Computed values

Co3Ni3P4 (space group Pmm2), neutral P-on-Co antisite (site 2 of 2), 30-atom cell, from the pure elements by MACE-MPA-0 (machine-learned potential) → formation energy 2.2 eV
M'-YTaO4 (space group P2/c), neutral O vacancy (4-fold site), 24-atom cell, from the pure elements by PBEsol → formation energy 6.1 eV
tetragonal ordered Sn0.5Ge0.5O (space group No. 129), neutral interstitial Li, 32-atom cell, from the pure elements by r2SCAN+rVV10 (remark: doubtful) → formation energy 0.8 eV
trigonal ZnCd5S2Se4 (space group No. 156), neutral Se-on-S antisite defect (site 1 of 2), 36-atom cell, from the pure elements by PBEsol → formation energy 0.1 eV